Computed values

PBEsol on HSE06 geometries gives N on O's site next to Sc on Hf's site in monoclinic HfO2 in P21/c (charge -1, spin 1/2, on the O site with 4 Hf at a mean 2.20 Å, about C1 symmetry, nucleus: O with 2 Hf at 2.04 to 2.10 Å and 1 Sc at 2.07 Å, 2.63 Å from the atom with the most spin, mean of 2 alike) (remark: this charge is never the stable one) an isotropic ¹⁷O hyperfine coupling a of -11.6 MHz, an axial ¹⁷O hyperfine coupling b (A∥ = a + 2b) of -7.88 MHz and a net spin on the atom (in its Voronoi cell) of 0.049 electrons.
DD-PBE0 on HSE06 geometries predicts that a Ni_Al center in corundum (Al2O3) (charge 0, spin 1/2, about C1 symmetry, nucleus: O with 3 Al at 1.83 to 1.93 Å and 1 Ni at 1.96 Å, 1.96 Å from the atom with the most spin) has an isotropic ¹⁷O hyperfine coupling a of -46.0 MHz, an axial ¹⁷O hyperfine coupling b (A∥ = a + 2b) of -10.6 MHz, a quadrupole coupling eQVzz/h of ¹⁷O of 2.86 MHz and a net spin on the atom (in its Voronoi cell) of 0.054 electrons.